{"formula": "cubic zinc-blende ZnO with 16.7% of the cations substituted by Cd", "case": "fully relaxed Zn40Cd8O48 supercell, one special quasi-random structure", "xc": "r2SCAN+rVV10", "effective coordination number of Zn": 4.0, "mean bond length of Zn [Å]": 1.970, "effective coordination number of Cd": 4.0, "mean bond length of Cd [Å]": 2.171, "effective coordination number of O": 3.9, "mean bond length of O [Å]": 1.990}
{"formula": "zinc blende ZnO co-doped with 25% Li and 25% Sc on the cation sites", "case": "fully relaxed Zn24Li12Sc12O48 supercell, one special quasi-random structure", "xc": "r2SCAN+rVV10", "effective coordination number of Zn": 3.8, "mean bond length of Zn [Å]": 1.962, "effective coordination number of Sc": 3.9, "mean bond length of Sc [Å]": 1.981, "effective coordination number of Li": 3.7, "mean bond length of Li [Å]": 1.961}
{"formula": "Zn-doped tetragonal (P42/nmc) ZrO2 with Zn on 3.12% of cation sites and compensating vacancies on 1.56% of O sites", "case": "coherent with the (001) plane of the polar phase at 0% biaxial strain, in its own most stable orientation, one SQS supercell (Zr31ZnO63)", "xc": "r2SCAN+rVV10", "effective coordination number of Zn": 3.7, "mean bond length of Zn [Å]": 1.972, "effective coordination number of Zr": 6.4, "mean bond length of Zr [Å]": 2.146, "effective coordination number of O": 3.2, "mean bond length of O [Å]": 2.141}
{"formula": "Sr-site-substituted SrTiO3 in the perovskite structure (1 Zn per 8 f.u.)", "case": "stress-free, space group Amm2", "xc": "r2SCAN+rVV10", "remark": "not checked against measurements", "effective coordination number of Zn": 5, "largest displacement of Zn from its ideal site [Å]": 1.01, "mean bond length of Ti [Å]": 1.938, "shortest bond of Ti [Å]": 1.832, "effective coordination number of Ti": 5.5, "largest displacement of Ti from its ideal site [Å]": 0.22}